According to r²SCAN, rhombohedral CuCr2SnO6 [R3, No. 146] has a density of 6.078 g/cc, an average nearest-neighbor distance ⟨dNN⟩ of 1.982 angstrom, an a-axis lattice constant of 5.129 angstrom, a c of 13.75 angstrom and an average of the 6 shortest interatomic distances from the Cu site of 2.123 angstrom.

At the r²SCAN level, tetragonal AgCu2GaTe4 [I-42m, No. 121] shows a density of 6.147 g/cc, an average nearest-neighbor distance ⟨dNN⟩ of 2.585 angstrom, an a-axis lattice constant of 6.099 angstrom, a c of 11.84 angstrom and an average of the 4 shortest interatomic distances from the Cu site of 2.553 angstrom.

At the HSE06 level, rhombohedral AsGaCl6 [R-3, No. 148] shows a density of 3.244 g/cc, an average nearest-neighbor distance ⟨dNN⟩ of 2.399 angstrom, an a-axis lattice constant of 6.172 angstrom, a c of 16.64 angstrom and an average of the 6 shortest interatomic distances from the As site of 2.503 angstrom.

According to PBEsol, magnesite (MgCO3) [R-3c] has a density of 3.016 g/cc, an average nearest-neighbor distance ⟨dNN⟩ of 1.454 angstrom, an a-axis lattice constant of 4.648 angstrom, a c of 14.88 angstrom and an average of the 6 shortest interatomic distances from the Mg site of 2.098 angstrom. Experimentally, it has a density of 2.96 g/cm³ (hexagonal, 293 K) and a = 4.633, c = 15.016 Å (magnesite).